When a Ga atom (bonded to 4 O at 1.85 to 1.91 Å) in amorphous In-Ga-Zn oxide (In:Ga:Zn = 3:1:1) (defect-free, quenched sample 8) is calculated with HSE06 on r2SCAN geometries (remark: such values missed their lab check; a learned potential made the glass; the sign means little, as η is near 1), the ⁷¹Ga quadrupole coupling constant (C_Q) is -15.2 MHz.
When W-doped Zn₂SnO₄ (P₄₁₂₂), 12.5% W_Zn, 3.1×10²¹ cm⁻³ (charge-neutral periodic doping, site bonded to 6 oxygen atoms, cell fixed to the undoped r2SCAN lattice, dopant site symmetry 2, no spin-orbit interaction) is calculated with HSE06 on r2SCAN geometries (remark: this method missed its lab check), the calculated shift in band-gap energy when the undoped host is given as many electrons, balanced by a uniform positive background charge is -0.291 eV, the absorption-edge upshift ΔE (undoped host + jellium, same electron concentration n) is 1.766 eV, the optical effective mass m*_opt of the dopant-free host with as many extra electrons and a uniform neutralizing background is 0.539 m_e and the unscreened plasma energy ħω_p of the undoped host at the same electron density in jellium is 2.81 eV.
When the band of the Si-O stretch of OH bonded to Hf and Si (one mode per cell) at the reacting site before the step O-HfBr3* + H2S → O-HfBr2(SH)* + HBr (earlier: HfBr4 binds at O-H and loses Br as HBr) on α-cristobalite SiO2(101) with 4.9 single silanols per nm² (1.6 nm² cell) is calculated with rev-vdW-DF2 (remark: not checked against measurements; less sure, as it couples to atoms that were held), the IR intensity per cell with the field normal to the surface is 51 km/mol.
When the reaction Al(acac)(CH3)* → Al(acac)* + CH3* on Al/Cu-terminated η2-CuAl(001) (axes b < c < a) (acac: acetylacetonate) is calculated with r2SCAN+rVV10//rev-vdW-DF2 (remark: this method puts whole depositions too far uphill), the reaction energy at infinite separation of the adsorbed species is 0.82 eV.
When an extra Mo atom in densified amorphous SiO₂ (ensemble mean over amorphous models, lowest-energy site in each) is calculated with PBEsol on r2SCAN geometries (remark: not checked against measurements; the glass is a bond-switching model; this method may prefer other sites), the double donor level (2+/1+) above E_v is 2.42 eV and the donor level (1+/0) above E_v is 3.13 eV.
We ran DD-r2SCAN + one-dimensional multiphonon theory with HSE06 coupling on the Si-vacancy pair (SiAs–VGa) in gallium arsenide (total magnetic moment 1 μB for q = -1 and 0 μB for q = -2) (remark: one charge is never the lowest (negative U); from an extrapolated curve; other routes probably dominate; such values missed their lab check badly, and real capture can be far faster) and found that its hole capture cross section by direct multiphonon emission at 300 K for the defect in charge state -2 is 1.2e-18 cm².
We ran r2SCAN+rVV10 on iPrOH adsorbed on fluorinated anatase TiO2(101), with 5.2 terminal F and 5.2 bridging F per nm² (adsorbed as the whole molecule, 0.86 per square nanometre) (remark: not checked against measurements) and found that its E_ad (negative values indicate attraction to the surface) is -0.73 eV.
When bulk GaSb (F-43m) in which 1.56% of the gallium sites are occupied by beryllium (impurity density 2.7×10²⁰ cm⁻³) (periodically arranged neutral impurities, cell dimensions from r2SCAN+rVV10 for the undoped crystal, no spin-orbit interaction) is calculated with LAK on r2SCAN geometries (remark: the same calculation in HSE06 missed its lab check), the calculated change in the gap between the host-like VBM and CBM on doping is 0.007 eV.
We ran HSE06 on r2SCAN geometries on AlP (F-43m) with S on 1.56% of the P sites (3.8×10²⁰ cm⁻³) (periodic array of neutral dopants, at the undoped r2SCAN lattice, no spin-orbit coupling) (remark: not checked against measurements) and found that its Fermi energy above the conduction band edge for jellium doping of the pure host to the same electron density is 0.245 eV.
We ran r2SCAN on HSE06 geometries on Mn on Ga's site next to P on N's site in wurtzite GaN (P63mc) (charge +2, spin 1, about C3v symmetry, nucleus: Ga with 4 N at 1.91 to 2.02 Å, 2.96 Å from the atom with the most spin, mean of 3 alike) and found that its ⁶⁹Ga nuclear quadrupole coupling eQV_zz/h is 28.1 MHz and its Voronoi spin population of the atom is 0.010 electrons.
When the reaction Al(C₂H₅)₃* → Al(C₂H₅)₂* + C₂H₅* on Al-terminated θ-CuAl₂(001) precovered with 2.2 hfac per nm² (1.83 nm² cell, hfac: hexafluoroacetylacetonate) is calculated with harmonic transition-state theory on r2SCAN+rVV10//rev-vdW-DF2 (remark: the same calculation in rev-vdW-DF2 missed its lab check on clean surfaces' barriers; the barrier may be too high, as the path starts above the reactants' lowest state; the surface itself rearranges; counts from the reactant's rearranged layer; the top may be too high, as its layer is in a higher form than the reactant's; the search may have missed a lower arrangement of the layer; any barrier to entering the layer is left out; only an estimate, as no saddle converged; may be too fast, as any rise to the separated fragments isn't counted), the decadic logarithm of the reactive sticking coefficient at 300 °C in the absence of blocking by the layer is -4.1.
When the transition state of the gas-phase ligand exchange Rh(C2H4)2(acac) + AlCl3 → Rh(C2H4)2Cl + Al(acac)Cl2 (singlet path, step 1 of 2; acac: acetylacetonate) is calculated with ωB97X-D3(BJ), the absolute value of the imaginary frequency is 148 cm^-1, the C···Al separation in the additional bonding contact between the reactants is 2.25 Å, the C-Al Mayer bond order (extra bond between the reactants) is 0.45 and the net charge of the first reactant fragment from Hirshfeld population analysis is 0.32 e.